DFT results

| compound | symmetry | case | functional | remark | result |
|---|---|---|---|---|---|
| reaction Ir(C2H4)2(acac)(g) → Ir(s) + 13/4 C2H4(g) + 2 CO(g) + 1/2 CH4(g) | - | acac: acetylacetonate | ωB97M(2) with measured sublimation enthalpies | the same calculation in ωB97M-V missed its lab check | reaction enthalpy at 298 K 2.25 eV |
| low quartz (SiO₂) | - | fluorine–carbon defect pair (Fᵢ–C_Si), total magnetization (μB): 0 for q = +1, 1 for q = 0 | r²SCAN | the same atoms are lower as another defect; it has rearranged away from the named sites; this method missed its lab check | transition level above valence band (+1/0) 2.11 eV; transition level below conduction band (+1/0) 4.50 eV |
| baddeleyite (ZrO₂) | - | nitrogen–aluminum defect pair (N_O–Al_Zr), C1-symmetric defect at the 3-fold O site, q = +3 | PBEsol at r2SCAN's lattice | - | bond length N-O (the shortest at the defect, 72-site cell, one k-point) 1.305 Å; mean distance from Al to 3 O neighbours (for the defect's Al, 72-site cell, one k-point) 1.855 Å |
| cubic Sc2O3 | Ia-3 | Zr on Sc's site, charge +1, on the Sc site with 6 O at 2.08 to 2.16 Å, atom: O with 1 Zr at 2.08 Å and 3 Sc at 2.12 to 2.20 Å, 2.1 Å from the defect | r2SCAN ΔSCF | such values missed their lab check | core-level O 1s binding-energy shift (relative to the perfect crystal) 0.61 eV; initial-state part of the O 1s shift (relative to the perfect crystal) 0.61 eV; final-state (screening) part of the O 1s shift (relative to the perfect crystal) 0.00 eV |
| Ag at the Rh(111)/TiN(111) coincidence interface with Ti-terminated TiN | - | one impurity atom per 1.00 nm², near-coincidence match of 16:13 surface cells, in-plane rotation 13.9°, misfit accommodated by straining TiN -0.4% and -0.4% | r²SCAN | this method missed its lab check; an idealized interface, with no sites tried inside the TiN; the conductor would break within itself first | Rice-Wang change in the work of separation per solute atom (negative if embrittling) (solute on the Rh fracture surface) -0.79 eV; change in the work of separation per area (solute on the Rh fracture surface) -0.13 J/m² |
| Ti-doped orthorhombic Pbcn Hf₀.₅Zr₀.₅O₂ with 12.5% of cation sites doped | - | epitaxial constraint: polar phase (111), biaxial strain +2%, orientation of lowest energy for this phase, 1 SQS, Hf₁₄Zr₁₄Ti₄O₆₄ | r2SCAN+rVV10 | not checked against measurements | shortest edge of the pseudocubic cell 4.982 Å; middle edge of the pseudocubic cell 5.148 Å; longest edge of the pseudocubic cell 5.496 Å |
| single Pt adatom on monolayer h-BN under 1.5% of biaxial tension | - | - | r2SCAN+rVV10 | this method missed its lab check on barriers | hopping diffusion barrier in the easiest direction 0.686 eV |
| o-Hf₀.₅Zr₀.₅O₂(100)/a-SiO₂ heterostructure | - | Hf atom (bonded to 6 O at 2.08 to 2.19 Å; 2.2 Å from the defect's centre; 3.5 Å into the orthorhombic Hf0.5Zr0.5O2 from the interface) at an O vacancy (charge +1; spin moment 1 μB; 4.5 Å into the orthorhombic Hf0.5Zr0.5O2 from the interface) in a stack | r2SCAN ΔSCF on HSE06 geometries | atoms' shifts narrowly missed their lab check; one small model of the interface; the alloy is an ordered stand-in; the mean of any spin-split line; includes a move of the unpaired electrons, which photoemission may not show; the frozen core made Hf's shifts 21% too large in test molecules | core-level Hf 4f binding-energy shift (relative to the same atom without the defect) -0.17 eV |
| cubic ScN | No. 225 | under (001)[110] shear, all other stress components relaxed | r²SCAN | past the first instability in r2SCAN | true shear stress (at 21% shear strain) 28.9 GPa; true shear stress (at 24.5% shear strain) 29.9 GPa; true shear stress (at 28% shear strain) 29.4 GPa; true shear stress (at 31.5% shear strain) 27.8 GPa |
| Si(100)-(2×1), with one F on each dimer atom | - | N atom (bonded to 2 C and Sn, and to Si of the surface) of intact adsorbed Sn(NMe2)4, coverage 0.85 per nm² | HSE06 ΔSCF on r2SCAN+rVV10 geometries | its lab check passed, but had no case like this; at best metastable, as a reacted form is lower | core-level N 1s binding energy (from the vacuum level of the adsorbate-free surface, calibrated to one measured line) 405.55 eV |
| an N vacancy near the interface of HfO2 on GaN(0001) | - | 1.5 Å into the GaN from interface 1, the Ga face, (0001), of GaN against HfO2, at a site bonded to 4 Ga | HISS | one site in one model; shallow levels aren't counted; the defect moves or rebonds away from this site; includes a wider rearrangement of the stack | stable charge with the Fermi level at the VBM of GaN 3 e; stable charge with the Fermi level at the CBM of GaN 1 e |
| monoclinic Ga₂O₃ | - | vacancy–carbon defect pair (Va_O–C_O), O sites with 3 Ga ligands, mean bond length 1.91 Å, and 4 Ga ligands, mean bond length 2.01 Å, net spin moment 0 μB when the charge is 0 and 1 μB when it is -1 | HISS | one charge is never the lowest (negative U); one vibration describes it poorly; such barriers missed their lab check, and real ones can be far lower | classical capture barrier from the configuration-coordinate curves (electron capture at charge 0) 0.37 eV |